Simulation summary

At the r²SCAN level, an In2VO5(010) slab (space group Cmcm) (film thickness 10.7 Å) shows a surface formation energy of 1.0 J m⁻².
According to PBEsol, the (11-20) face of potassium tantalate (KTaO3) (space group R-3) (film thickness 10.9 Å) has a surface formation energy of 0.6 J m⁻².
According to r²SCAN, a TiCo(001) slab (space group Cmcm) (film thickness 7.9 Å) has a surface formation energy of 2.5 J m⁻².
According to LDA, a SrPdSi(001) slab (space group P213) (film thickness 6.5 Å) (remark: doubtful: it includes the strain energy of another functional's geometry) has a surface formation energy of 1.2 J m⁻².